TiSnS2Se2 [P1] by rVV10 (remark: doubtful: it relaxed to a cell whose proportions differ from the given one's by over 8%) → density of states within about 0.4 eV of the Fermi level 0.345 states/eV per atom, highest zone-centre vibration of the computed cell 317.4 cm⁻¹
AlB2-type yttrium diboride [P6/mmm] by DFT (r2SCAN) → density of states within about 0.4 eV of the Fermi level 0.293 states/eV per atom, shear modulus (Hill average) 156.7 GPa, Young's modulus (Hill average) 358.1 GPa, elastic constant C11 367.7 GPa, elastic constant C12 51.16 GPa, elastic constant C13 77.51 GPa
Ta<sub>2</sub>NbC<sub>3</sub> [Amm2] by hybrid DFT (HSE06) → density of states within about 0.4 eV of the Fermi level 0.572 states/eV per atom
BaSrMg<sub>4</sub>Ag<sub>6</sub> [P6/mmm], +4.5% biaxial strain in (10-10), no Poisson relaxation by DFT (r2SCAN) → density of states within about 0.4 eV of the Fermi level 0.450 states/eV per atom, mean in-plane stress, positive in tension 4.163 GPa